DFT results

Crystal  Symmetry  Case  Method  Remark  Result
Cd2HgS2Se(11-20) surface  P3m1, #156  6.4 Å thick layer  DFT (PBE)  -  average nearest-neighbour interatomic distance 2.539 Å; separation of the film's two opposite outermost atomic planes 4.754 Å; minimum nearest-neighbour distance 2.490 Å
rutile-type ZrO2  -  neutral V_Zr, zirconium-rich, 24 atoms/cell  DFT (PBE)  -  E_form 16.52 eV
La3YAl4O12  Im-3m  -  DFT (r2SCAN)  doubtful: the cell and its end members may not have kept one structure  ΔH_mix relative to LaAlO3 (Pm-3m) and YAlO3 (Pm-3m) 4.438 meV atom⁻¹
Sn3ZnO4  Amm2, #38  -  MACE-MPA-0+D3(BJ) (machine-learned potential)  -  Hill shear modulus 16.13 GPa; isotropic Young's modulus in the Voigt–Reuss–Hill (VRH) scheme 42.56 GPa; polycrystalline Poisson's ratio ν (Hill average) 0.319